{"compound": "Sr2KPCl2", "space_group": "P-3m1, No. 164", "method": "r²SCAN", "density ρ [g/cm^3]": 2.88, "atomization energy per atom [eV per atom]": 3.78}
{"compound": "TiVBr6", "space_group": "P1", "method": "r2SCAN+U+rVV10", "density ρ [g/cm^3]": 4.25, "energy relative to competing phases [meV atom⁻¹]": 3}
{"compound": "Li3BN2", "space_group": "R-3m", "method": "r²SCAN", "density ρ [g/cm^3]": 1.81, "atomization energy per atom [eV per atom]": 4.32, "measured": "Li3BN2 (α, tetragonal, P42212): density 1.75 g/cm³ (experimental density)"}
{"compound": "NaVWO6", "space_group": "Cm", "method": "r²SCAN", "density ρ [g/cm^3]": 5.08, "energy relative to competing phases [meV atom⁻¹]": 14, "atomization energy per atom [eV per atom]": 5.82}
{"compound": "InPt2Eu", "space_group": "P6_3/mmc, No. 194", "method": "GGA-PBE", "density ρ [g/cm^3]": 12.59, "energy relative to competing phases [meV atom⁻¹]": 58, "atomization energy per atom [eV per atom]": 4.60, "DOS at EF [per eV per atom]": 1.09}
{"compound": "calcium metaborate", "space_group": "Aea2, No. 41", "method": "r²SCAN", "density ρ [g/cm^3]": 2.72, "energy relative to competing phases [meV atom⁻¹]": 27, "atomization energy per atom [eV per atom]": 6.60, "measured": "CaB2O4 (calciborite, Pccn): density 2.88 g/cm³"}
{"compound": "Zn2Cd2RbSb3", "space_group": "P4mm, No. 99", "method": "r2SCAN+rVV10", "density ρ [g/cm^3]": 5.85, "energy relative to competing phases [meV atom⁻¹]": 24, "atomization energy per atom [eV per atom]": 2.12, "DOS at EF [per eV per atom]": 0.15}
{"compound": "MnSi2B2O8", "space_group": "P321, No. 150", "method": "r2SCAN+U", "density ρ [g/cm^3]": 3.30}
{"compound": "RuAgF6", "space_group": "P4_2/mcm, No. 132", "method": "r2SCAN+rVV10", "density ρ [g/cm^3]": 5.00, "energy relative to competing phases [meV atom⁻¹]": -70, "atomization energy per atom [eV per atom]": 3.75}
{"compound": "Cs2LiGaF6", "space_group": "P-3m1", "method": "GGA-PBE", "density ρ [g/cm^3]": 4.16, "energy relative to competing phases [meV atom⁻¹]": -23, "atomization energy per atom [eV per atom]": 4.08}
{"compound": "VTiH4", "space_group": "P4/mmm, No. 123", "system": "no spin", "method": "r²SCAN", "density ρ [g/cm^3]": 4.31, "atomization energy per atom [eV per atom]": 3.50, "DOS at EF [per eV per atom]": 0.47}
{"compound": "Cs2PdI4", "space_group": "I4/mmm", "method": "r2SCAN+rVV10", "density ρ [g/cm^3]": 4.26, "energy relative to competing phases [meV atom⁻¹]": 34, "atomization energy per atom [eV per atom]": 2.80}
{"compound": "NbYSe2Br5", "space_group": "F222, No. 22", "method": "r2SCAN+D4", "density ρ [g/cm^3]": 4.31, "energy relative to competing phases [meV atom⁻¹]": 32}
{"compound": "Co3VB6", "space_group": "Amm2, No. 38", "method": "r²SCAN", "density ρ [g/cm^3]": 6.40, "energy relative to competing phases [meV atom⁻¹]": 107, "atomization energy per atom [eV per atom]": 5.91, "DOS at EF [per eV per atom]": 0.40}
{"compound": "PtMgO3", "space_group": "R3c, No. 161", "method": "vdW-DF-cx", "density ρ [g/cm^3]": 8.39, "energy relative to competing phases [meV atom⁻¹]": 10}
{"compound": "trigonal selenium", "space_group": "P3_121, No. 152", "method": "r2SCAN+D3", "density ρ [g/cm^3]": 4.83, "energy relative to competing phases [meV atom⁻¹]": 0, "measured": "density 4.79 g/cm³ (hexagonal (metallic))"}
{"compound": "CuAgTl2Te2", "space_group": "P2_1/m, No. 11", "method": "r2SCAN+rVV10", "density ρ [g/cm^3]": 8.95, "energy relative to competing phases [meV atom⁻¹]": 25, "atomization energy per atom [eV per atom]": 3.04}
{"compound": "Sc2CuKS4", "space_group": "Cmcm, No. 63", "method": "r2SCAN+rVV10", "density ρ [g/cm^3]": 3.34, "energy relative to competing phases [meV atom⁻¹]": 5, "atomization energy per atom [eV per atom]": 5.01}
{"compound": "Fe2TiSc3Si4", "space_group": "Cm, No. 8", "method": "GGA-PBE", "density ρ [g/cm^3]": 4.31, "energy relative to competing phases [meV atom⁻¹]": 44, "atomization energy per atom [eV per atom]": 5.31, "DOS at EF [per eV per atom]": 0.89}
{"compound": "CaLa2B2N4", "space_group": "Immm", "method": "r²SCAN", "density ρ [g/cm^3]": 5.19, "energy relative to competing phases [meV atom⁻¹]": 76, "atomization energy per atom [eV per atom]": 6.00, "DOS at EF [per eV per atom]": 0.22}
{"compound": "IrLa2Na", "space_group": "Fm-3m, No. 225", "method": "r²SCAN", "density ρ [g/cm^3]": 7.98, "energy relative to competing phases [meV atom⁻¹]": 285, "atomization energy per atom [eV per atom]": 4.24, "DOS at EF [per eV per atom]": 0.75}
{"compound": "Mn2Ca3P2F4", "space_group": "I4/mmm, No. 139", "method": "r²SCAN", "density ρ [g/cm^3]": 3.58, "energy relative to competing phases [meV atom⁻¹]": -41, "atomization energy per atom [eV per atom]": 4.87}
{"compound": "lanthanum dialuminide", "space_group": "I4_1/amd, No. 141", "method": "r²SCAN", "density ρ [g/cm^3]": 4.15, "energy relative to competing phases [meV atom⁻¹]": 38, "atomization energy per atom [eV per atom]": 4.21, "DOS at EF [per eV per atom]": 0.71, "measured": "LaAl2 (Fd-3m): density 4.74 g/cm³ (X-ray density)"}
{"compound": "NbTi4O5", "space_group": "C2/m, No. 12", "method": "r²SCAN", "density ρ [g/cm^3]": 5.54, "energy relative to competing phases [meV atom⁻¹]": 62, "atomization energy per atom [eV per atom]": 6.58, "DOS at EF [per eV per atom]": 0.41}